AlP (F-43m) at a substitutional Si doping level of 3.8×10²⁰ cm⁻³ (Al-site dopant fraction x = 1.56%), periodically doped with neutral impurities, r2SCAN cell parameters from before doping, excluding SOC; LAK on r2SCAN geometries (remark: not checked against measurements); number of free electrons per dopant 1
BAs (F-43m) with 3.12% of the B atoms replaced by C (1.1×10²¹ cm⁻³), periodically doped with neutral impurities, r2SCAN cell parameters from before doping, excluding SOC; r²SCAN (remark: not checked against measurements; one dopant per cell can't show mixed charge states); number of free electrons per dopant 1
Ia-3 In2O3 with 9.5×10²⁰ Sb atoms/cm³ occupying 3.12% of the In positions, neutral dopants periodically arranged on sites of symmetry -3 with 6-fold oxygen coordination, undoped lattice constants from r2SCAN, SOC omitted; TASK on r2SCAN geometries (remark: not checked against measurements; another form is close in energy, and other methods may prefer it); number of free electrons per dopant 2
3C-SiC (space group F-43m) doped with 1.5×10²¹ cm⁻³ S occupying 3.12% of the C sites, periodically doped with neutral impurities, r2SCAN cell parameters from before doping, excluding SOC; r²SCAN (remark: not checked against measurements); number of free electrons per dopant 2
ZnSe (F-43m) at a substitutional Br doping level of 3.4×10²⁰ cm⁻³ (Se-site dopant fraction x = 1.56%), periodically doped with neutral impurities, r2SCAN cell parameters from before doping, excluding SOC; TASK on r2SCAN geometries (remark: not checked against measurements); number of free electrons per dopant 1
CdTe (F-43m) with Al on 3.12% of the Cd sites (4.5×10²⁰ cm⁻³), periodic array of neutral dopants, at the undoped r2SCAN+rVV10 lattice, no spin-orbit coupling; HSE06 on r2SCAN geometries (remark: not checked against measurements); number of free electrons per dopant 1; calculated band gap of the undoped host 1.543 eV
Si3Ge (P-4m2) with Bi on 1.56% of the Ge sites (1.9×10²⁰ cm⁻³), ordered alloy, periodic array of neutral dopants, at the undoped r2SCAN lattice, no spin-orbit coupling; LAK on r2SCAN geometries (remark: not checked against measurements); number of free electrons per dopant 1
InGaZnO4:Ge (R3m) at a doping concentration of 4.9×10²⁰ cm⁻³ (4% of Ga replaced), layered Ga/Zn ordering, periodically repeated neutral impurities, r2SCAN lattice of the pure host crystal, spin-orbit coupling not included; LAK on r2SCAN geometries (remark: not checked against measurements); number of free electrons per dopant 1
InAs (F-43m) at a substitutional Zr doping level of 5.6×10²⁰ cm⁻³ (In-site dopant fraction x = 3.12%), periodic array of neutral dopants, at the undoped r2SCAN+rVV10 lattice, site symmetry 222, no spin-orbit coupling; r²SCAN (remark: not checked against measurements; another form is close in energy, and other methods may prefer it; one dopant per cell can't show mixed charge states; dopant states pin the Fermi level, so the carrier count is an estimate); number of free electrons per dopant 0.16
wurtzite CdSe (P6₃mc) in which Al replaces 6.25% of the Cd atoms, a dopant density of 1.1×10²¹ cm⁻³, neutral dopants in a periodic supercell, lattice constants fixed at the undoped r2SCAN+rVV10 values, without SOC; r²SCAN (remark: not checked against measurements); number of free electrons per dopant 1
InGaZnO4:Si (R3m) at a doping concentration of 4.9×10²⁰ cm⁻³ (4% of Ga replaced), layered Ga/Zn ordering, periodically repeated neutral impurities, r2SCAN lattice of the pure host crystal, spin-orbit coupling not included; LAK on r2SCAN geometries (remark: not checked against measurements); number of free electrons per dopant 1
Zn2SnO4 (P4122) with Sb at 3.1×10²¹ cm⁻³ on 25% of Sn sites, periodically doped with neutral impurities, r2SCAN cell parameters from before doping, excluding SOC; LAK on r2SCAN geometries (remark: not checked against measurements); number of free electrons per dopant 1
cubic SrTiO3 (Pm-3m) with F/(F+O) = 2.08% (1.0×10²¹ cm⁻³), periodically doped with neutral impurities, r2SCAN cell parameters from before doping, excluding SOC; LAK on r2SCAN geometries (remark: not checked against measurements; forms that distort the whole host were lower); number of free electrons per dopant 1
ZnSe (F-43m) at a substitutional I doping level of 3.4×10²⁰ cm⁻³ (Se-site dopant fraction x = 1.56%), periodically doped with neutral impurities, r2SCAN cell parameters from before doping, excluding SOC; TASK on r2SCAN geometries (remark: not checked against measurements); number of free electrons per dopant 1
Ta-substituted cubic SrTiO3 (Pm-3m) ([Ta] = 6.2×10²⁰ cm⁻³, 3.7% of Ti sites), periodically doped with neutral impurities, r2SCAN cell parameters from before doping, excluding SOC; TASK on r2SCAN geometries (remark: not checked against measurements; forms that distort the whole host were lower); number of free electrons per dopant 1
InGaZnO4:H (R3m) at a doping concentration of 4.9×10²⁰ cm⁻³ (1% of O replaced), Ga and Zn each in their own layers, supercell of neutral dopants, dopant site with 1 Ga and 3 Zn nearest neighbors, lattice constants from undoped r2SCAN, SOC not included; TASK on r2SCAN geometries (remark: not checked against measurements); number of free electrons per dopant 1